r²SCAN+rVV10 run on InZr2S4 (Cm) finished: average surface energy γ_avg of the Wulff particle = 0.36 J/m², area fraction of the dominant facet family in the Wulff shape = 57 %, equilibrium crystal shape (ECS) flatness = 3.221, elongation of the Wulff shape = 1.03, particle sphericity from the Wulff construction = 0.73, 5 nm particle formation energy = -1.422 eV atom⁻¹
r²SCAN+U run on Ba₄Mo₃O₁₀ (I4/mmm, tetragonal) finished: mass per unit volume = 6.67 g cm⁻³, formation energy with respect to competing phases = 11 meV per atom
r²SCAN+rVV10 run on Ba2ScRuO6 (Fm-3m) finished: enthalpy of formation = -2.85 eV atom⁻¹
r²SCAN+rVV10 run on Rb₂(OH)Br (P2₁/m, monoclinic) finished: mass per unit volume = 3.49 g cm⁻³, formation energy with respect to competing phases = 9 meV per atom, cohesive energy (E_coh) = 3.32 eV atom⁻¹
r2SCAN meta-GGA run on Ir₂Ga (Pnma, orthorhombic) finished: modulus of rigidity (G) = 107 GPa, E = 285 GPa
r²SCAN+rVV10 run on Rb₄MgBr₆ (101̄1) surface (R3̄c, rhombohedral) finished: surface energy σ = 0.28 J/m²
the study of a defect (r²SCAN, against HSE06's band edges) run on Ca3GeO (Pnma), Ru on Ca's site finished: mid-gap defect formation energy in the most favourable chemical-potential limit = 3.16 eV
r2SCAN meta-GGA run on ilmenite silver metaantimonate, non-spin-polarized finished: enthalpy of formation = -1.13 eV atom⁻¹